[r2SCAN+rVV10] methylated a-SiO2 slab modeling SiOCH, bearing 2.8 Si-CH3 groups and 1.4 OH groups per nm², reaction OH* + BuSH → SBu* + H2O (BuSH = butanethiol), supercell area of 1.45 nm² (remark: this method missed its lab check on barriers; one patch of a glass that a learned potential made; the slab may have a lower form): E_TS − E_IS, with the adsorbed state as initial state (IS) = 1.68 eV, TS energy relative to separated reactants = 0.92 eV
[HSE06-D3(BJ)//r2SCAN+rVV10 with a CCSD(T) cluster correction] Si(001)-(2×1):Br surface, apart from the reacting sites, reaction SiH2Cl2(g) → SiH2Cl* + Cl* (dissociative adsorption) at the two atoms of one dimer (bare Si and bare Si), surface supercell of 2.36 nm² (remark: r2SCAN+rVV10 missed its lab check on barriers): surface reaction barrier from the adsorbed reactant, E_act = 0.26 eV, transition state energy with respect to the isolated reactants = -0.44 eV, barrier for the reverse reaction = 1.81 eV, overall activation energy, largest rise from any state to a later one = 0.26 eV